Computed values

interstitial Au in amorphous Ru$_{50}$Ti$_{50}$ (relaxed from the largest voids, mean over sites) was studied in r²SCAN (remark: a learned potential made the glass), where its Bader charge of Au (at rest) equals -1.23 e, its Bader volume of Au (at rest) equals 21.2 Å³, its magnetic moment of Au (at rest) equals 0 μB and its distance from Au to its nearest atom (at rest) equals 2.53 Å. Within r²SCAN, Au interstitial in hydrogenated amorphous silicon carbonitride (a-SiCN:H, 39 at.% H) (charge -1, mean over cells' lowest sites) (remark: the glass is a bond-switching model) is found to have a Bader charge of Au of -0.53 e and a net spin moment of 0.0 μB. Within r²SCAN, Au migration by the interstitial mechanism in WC in P-6m2 is found to have a Bader charge of Au (in the lowest state) of -0.72 e, a magnetic moment of Au (in the lowest state) of 0 μB, a relaxation volume (in the lowest state) of 22.1 Å³, a shortest Au-C distance (in the lowest state) of 2.02 Å and a shortest Au-W distance (in the lowest state) of 2.37 Å.